DFT results

| compound | system | method | remark | ΔE<sub>r</sub> (each adsorbed species calculated separately) [eV] |
|---|---|---|---|---|
| CH<sub>3</sub>CH<sub>2</sub>I* dissociation to CH<sub>3</sub>CHI* + H* on CO/Mo(110) with 10.7 CO species/nm² | A = 1.12 nm² | RPBE//rev-vdW-DF2 | not checked against measurements; the layer rearranges into a higher form than its reference, and a lower one may exist; an adsorbed state may be short-lived | 1.63 |
| splitting of Ni(C<sub>2</sub>H<sub>4</sub>)Cl* into NiCl* and C<sub>2</sub>H<sub>4</sub>* on the NiAl(100) surface with aluminum as the outermost layer | - | r2SCAN+rVV10//rev-vdW-DF2 | this method puts whole depositions too far uphill | -0.13 |